formula  symmetry  case  theory  remark  result
CoFeRh4S8  F-43m  neutral missing S atom, site 16e at 0.39 0.39 0.39, S-rich  r2SCAN  -  energy of formation with atoms fixed at their unrelaxed positions 3.07 eV; total moment difference (final − initial) 0.0 Bohr magnetons
Ba4MgSi2N6  Fddd  Si-site Al, in the growth that favours it most  r2SCAN with HSE06 band edges  further charges may be stable  formation energy (charge +1, Fermi level at VBM) 1.34 eV; formation energy (charge 0, Fermi level at VBM) 1.23 eV; formation energy (charge -1, Fermi level at VBM) 1.82 eV
Nb5N6  P6_3/mcm  (0001) surface, terminated by half a layer of Nb over 3 N  r2SCAN  -  work function φ 3.32 eV
Bi2MgO4  C2/m  missing Bi atom  HSE06  -  (0/3-) thermodynamic transition level above the valence band edge 1.20 eV; (0/3-) thermodynamic transition level below the conduction band edge 2.03 eV
low-temperature GeS2  Fdd2  Ge-site Sb, site 16b at 0.12 0.11 0.27  r2SCAN+rVV10 with HSE06 band edges  -  (+/0) thermodynamic transition level above the valence band edge 1.70 eV; donor ionization energy (+/0) 1.83 eV; acceptor ionization energy (0/-) 2.08 eV; (0/-) thermodynamic transition level below the conduction band edge 1.45 eV
CuB2O4  I-42d  -  r2SCAN  -  E_form -2.09 eV per atom
BeGeN2  Pna21  Ge on N's site, site 4a at 0.09 0.63 0.39  r2SCAN with HSE06 band edges  further charges may be stable  number of unpaired spins in charge state +3 0.00; number of unpaired spins in charge state +2 1; number of unpaired spins in charge state +1 0.00; number of unpaired spins in charge state 0 1; number of unpaired spins in charge state -1 0.00
Cu2GaBS4  I-4  missing S atom, in the growth that favours it most  r2SCAN with HSE06 band edges  further charges may be stable  defect formation energy at mid-gap 1.94 eV
Sn0.879Zr0.121Se2  P-3m1  random alloy  r2SCAN+rVV10  -  E_form -0.56 eV per atom
Pr3RuI3  P2_1/m  (10-1) surface, terminated by 2 I over 2 Pr  r2SCAN+rVV10  -  work function φ 3.81 eV
USb2O6  C2/m  (11-1) surface, terminated by 2 O over O  r2SCAN+rVV10  -  calculated surface gap 1.42 eV
α-Ga2O3  -  missing O atom  r2SCAN with HSE06 band edges  further charges may be stable  (2+/0) thermodynamic transition level above the valence band edge 3.17 eV; (2+/0) thermodynamic transition level below the conduction band edge 1.46 eV
Ruddlesden–Popper Sr3Ti2O7  -  Sr-site Li, site 4e at 0 0 0.18, in the growth that favours it most  r2SCAN with HSE06 band edges  further charges may be stable  defect formation energy at mid-gap 1.26 eV
4H-SiC  -  complex of a Si-on-C antisite and N in an interstitial position  HSE06  Si_C–N_i(+3) can rearrange into a lower defect; Si_C–N_i can rearrange into a lower defect  metastable (3+/2+) thermodynamic transition level above the valence band edge 0.93 eV; metastable (3+/2+) thermodynamic transition level below the conduction band edge 2.21 eV
tetragonal V5Si3  -  (100) surface, terminated by V over Si  r2SCAN  -  directionally averaged tensile surface stress 3.1 N/m
bixbyite In2O3  -  complex of In-site Al and In-site Zn  HSE06  -  M_tot (q = 0) 1 Bohr magnetons; M_tot (q = -1) 0 Bohr magnetons